Within r²SCAN, Fe₂CoSn (111) (space group #216) is found to have a specific surface energy of 1.72 J/m2.
Zn₂GeSiP₄ (211) (space group #82) was studied in r²SCAN, where its specific surface energy equals 1.02 J/m2.
Sc₃CoC₄ (100) (space group #71) was studied in r²SCAN, where its specific surface energy equals 2.26 J/m2.
Within r²SCAN, V₃Ru₄Si (113) (space group #123) is found to have a specific surface energy of 2.65 J/m2.
Within r²SCAN, Fe₈Co₂Cu (101̄) (space group #12) is found to have a specific surface energy of 2.39 J/m2.
NaLa(CO₃)₂ (001) (space group #26) was studied in r2SCAN+rVV10, where its specific surface energy equals 0.70 J/m2.
Within r2SCAN+rVV10, GeAsSe (100) (space group #12) is found to have a specific surface energy of 0.19 J/m2.
LiYRuH₆ (110) (space group #216) was studied in r²SCAN, where its specific surface energy equals 0.95 J/m2.
Mn₃Co₄Al (100) (space group #139) was studied in r²SCAN, where its specific surface energy equals 2.38 J/m2.
YSb₃S₆ (201̄) (space group #11) was studied in r2SCAN+rVV10, where its specific surface energy equals 0.41 J/m2.
Within r²SCAN, tetragonal InTe (321) is found to have a specific surface energy of 0.21 J/m2.
The (11-1) surface of AgO (space group P21/c) was studied in r²SCAN, where its specific surface energy equals 0.87 J/m2.
The (151) surface of Zr2Ru5Si3 (space group Cmc21) was studied in r²SCAN, where its specific surface energy equals 2.37 J/m2.
CsAsCl₄ (010) (space group #57) was studied in r²SCAN, where its specific surface energy equals 0.08 J/m2.
CdZn₄S₅ (101̄0) (space group #156) was studied in r²SCAN, where its specific surface energy equals 0.45 J/m2.
Within r²SCAN, the (213) surface of HgMoO4 (space group I41/a) is found to have a specific surface energy of 0.41 J/m2.
LaGe (041) (space group #63) was studied in r²SCAN, where its specific surface energy equals 0.88 J/m2.
Sr(H₂PO₂)₂ (100) (space group #15) was studied in r²SCAN, where its specific surface energy equals 0.02 J/m2.
Y₃Ni₃Ga₈ (512̄) (space group #8) (spin polarisation off) was studied in GGA-PBEsol, where its specific surface energy equals 1.26 J/m2.
Y₂Ni₂Ga₇Ge (211) (space group #38) (spin polarisation off) was studied in r²SCAN, where its specific surface energy equals 0.99 J/m2.
Hf₂TaGe₂ (201) (space group #127) was studied in r²SCAN, where its specific surface energy equals 2.04 J/m2.
Within GGA-PBEsol, the (100) surface of Y12Ni6Pb (space group Im-3) (no spin) is found to have a specific surface energy of 1.27 J/m2.
Within r²SCAN, the (101) surface of BiInS2 (space group Cmcm) is found to have a specific surface energy of 0.20 J/m2.
Within r²SCAN, the (411) surface of MnGa4 (space group Im-3m) is found to have a specific surface energy of 1.24 J/m2.
The (131) surface of Ho4InSe2 (space group Cmcm) was studied in r2SCAN+rVV10, where its specific surface energy equals 1.10 J/m2.
Within r²SCAN, AgAsO₃ (21̄1̄3) (space group #148) is found to have a specific surface energy of 0.55 J/m2.
Within r²SCAN, the (201) surface of Nb2C (space group Pnma) is found to have a specific surface energy of 2.88 J/m2.
Within r²SCAN, Zr₅NiSb₃ (101̄0) (space group #193) (spin polarisation off) is found to have a specific surface energy of 1.16 J/m2.
ZrNF (100) (space group #14) was studied in r²SCAN, where its specific surface energy equals 0.82 J/m2.
Cu₂CdSiSeS₃ (111) (space group #8) was studied in r²SCAN, where its specific surface energy equals 0.50 J/m2.
Within r²SCAN, Ga₄GeSb₂Se (101) (space group #121) is found to have a specific surface energy of 0.60 J/m2.
Within r²SCAN, the (001) surface of FeCo2Sn3 (space group Pmma) is found to have a specific surface energy of 1.06 J/m2.